[PBEsol on HSE06 geometries] hexagonal gallium(III) nitride, substitutional iron impurity at the gallium site (Fe_Ga), charge -1, spin 2, about Cs symmetry, nucleus: Ga with 4 N at 1.91 to 1.97 Å, 3.18 Å from the atom with the most spin, mean of 2 alike (remark: not a gapped ground state in this method; the isotropic part lacks core polarization): isotropic ⁶⁹Ga hyperfine coupling a = 6.86 MHz, axial ⁶⁹Ga hyperfine coupling b (A∥ = a + 2b) = 0.73 MHz